Formula; System; Method; Remark; Result
amorphous InGaZnO4 (a-InGaZnO4); "In atom (bonded to 6 O; 3.23 Å from the defect) at interstitial H (charge -1; as H on metal; nearest metals Zn at 1.7 Å, In at 2.1 Å, Zn at 2.9 Å, Ga at 3.0 Å and In at 3.2 Å)"; r²SCAN; "such values missed their lab check, which had only other elements; a learned potential made the glass; usually not the lowest form at this charge; includes a lasting rearrangement of the glass; the sign means little, as η is near 1"; "quadrupole coupling C_Q of ¹¹⁵In -109 MHz; field-gradient asymmetry η 0.97"
ZnTe; carbon at an interstitial site, dopant-favourable growth limit, μ_C − μ_C(elemental) = 0 eV; r²SCAN+rVV10 with HSE06 band edges; "a lower state may be missing; not checked against measurements"; formation energy with Fermi level in mid gap 5.33 eV